Calculated properties

GaN(10-10), with one F on each top Ga and one H on each top N, recoil ejection of GaF from the surface, kick along the outward normal to the group GaF as a whole, which has 3 Ga-N bonds to the surface and whose Ga lies 1.60 Å below the highest atom, 0.99 nm² cell at 0 K, one trajectory after a recoil of 11.17 eV | r2SCAN molecular dynamics | force pulling the GaF back (at 155.8 fs): -0.23 eV/Å